lone Mo adatom at a square-microfaceted A step on Pd(111) by transition-state theory on r²SCAN+rVV10 with PBEsol's prefactor (remark: this method missed its lab check on barriers; the adatom is metastable, as it's lower once it enters or rearranges the surface; functionals disagree on its spin; the slab's magnetism may be an artefact; the prefactor is assumed, and may be tenfold off; only a scale, as the barrier is under 3 kT) -> rate constant k(400 °C) per path for descent of the step by the exchange mechanism 2.7e+11 s⁻¹
a-InGaO (In:Ga = 1:1), O atom (bonded to 3 Ga at 1.84 to 1.90 Å), pristine structure from quench run 5 by LAK on r²SCAN geometries (remark: such values missed their lab check; a learned potential made the glass) -> ¹⁷O quadrupole coupling C_Q (eQV_zz/h) 5.26 MHz